First-principles data

We ran r2SCAN+rVV10 on the reaction MoO2Br* + H2 → MoHO2* + HBr on amorphous HfO₂ with an OH density of 6.7 per nm², holding the product of O-H* + MoO₂Br₂ → O-MoO₂Br* + HBr (slab cell with a surface area of 1.19 nm²) (remark: not checked against measurements; one patch of a glass that a learned potential made) and found that its activation barrier relative to the adsorbed state is 1.21 eV, its transition-state energy referenced to the reactants at infinite separation is 1.08 eV, its reaction energy to the adsorbed products, relative to the separated reactants is 1.02 eV, its overall reaction energy, separated reactants to separated products is 1.48 eV and its desorption energy E_des of the gas-phase product is 0.46 eV.
We ran rev-vdW-DF2//r2SCAN+rVV10 on the reaction 2 PC4H10O3* → PC4H10O2* + PC4H9O3* + HO* at a full inhibitor layer of butylphosphonic acid (bound by BuPO3H2 → PC4H10O3* + ½ H2; 5.6 per nm²) on bare TiN(100) slab (slab cell with a surface area of 1.78 nm²) (remark: r2SCAN+rVV10 missed its lab check on layers' densities and losses) and found that its energy barrier to reaction is 2.65 eV.